4H-silicon carbide, point defect Al(C), 4H host, Al at a hexagonal C site (off-site relaxed, interstitial + vacancy-like), charge +3, 2 unpaired electrons by r2SCAN → distance r(Al–C) to the 3 nearest C atoms adjacent to Al or to its site before relaxation 2.05 Å, longitudinal force constant between Al and each of the 3 nearest C atoms neighboring it or its starting site 5.3 eV/Å², distance r(Al–Si) to the 3 nearest Si atoms adjacent to Al or to its site before relaxation 2.26 Å, longitudinal force constant between Al and each of the 3 nearest Si atoms neighboring it or its starting site 11.5 eV/Å², interatomic distance between Al and the 4th nearest of the silicon atoms neighboring it or its starting position 3.57 Å, stretching constant k(Al–Si) for the 4th nearest Si among atoms neighboring Al or its starting site 0.5 eV/Å²